Simulation summary

[r²SCAN+rVV10] amorphous ITZO (Zn:In:Sn = 43:33:24) (remark: a learned potential made the glass): ρ = 6.337 g/cc, E-modulus = 104 GPa, ⟨CN_cation⟩ = 5.07, avg. bond length = 2.068 angstrom, formation energy relative to the pure elements = -1.68 eV/atom
[r²SCAN+rVV10] amorphous silicon zinc phosphorus oxide (Si0.54Zn0.34P0.12O1.72) (remark: a learned potential made the glass): ρ = 3.017 g/cc, E-modulus = 61.4 GPa, ⟨CN_cation⟩ = 4.00, avg. bond length = 1.733 angstrom, formation energy relative to the pure elements = -2.53 eV/atom
[r²SCAN+rVV10] amorphous Ge2Se2S (remark: a learned potential made the glass): ρ = 4.075 g/cc, E-modulus = 23.5 GPa, average CN = 2.74, avg. bond length = 2.365 angstrom, formation energy relative to the pure elements = -0.200 eV/atom
[r²SCAN+rVV10] amorphous Ge44Se38Te18 (remark: a learned potential made the glass): ρ = 4.895 g/cc, E-modulus = 25.3 GPa, average CN = 2.87, avg. bond length = 2.528 angstrom, formation energy relative to the pure elements = -0.0850 eV/atom